r²SCAN predicts that C diffusion along the Σ17 (410)[001] symmetric tilt grain boundary in fcc Cu (remark: this method missed its lab check) has a migration barrier of the interstitial C (along [001]) of 0.70 eV and a migration barrier of the interstitial C (along [1-40]) of 1.48 eV.
RPBE gives GB diffusion of C in the Σ5 (210)[001] symmetric tilt GB of fcc Ir (remark: the same calculation in r2SCAN missed its lab check) a migration barrier of the interstitial C (along [001]) of 0.79 eV and a migration barrier of the interstitial C (along [1-20]) of 1.32 eV.
RPBE predicts that C diffusion along the Σ5 (001) twist grain boundary in bcc Mo (remark: the same calculation in r2SCAN missed its lab check) has a migration barrier of the interstitial C (along [310]) of 1.81 eV and a migration barrier of the interstitial C (along [-130]) of 1.81 eV.